Computed values

| crystal | symmetry | case | functional | energy of disordered spins above the order [meV per spin] | share of their size that disordered spins keep [%] | change of pressure as the spins disorder [GPa] |
|---|---|---|---|---|---|---|
| Mn3GeN | I4/mcm | transition: Curie | r2SCAN | 111 | 99 | 1.0 |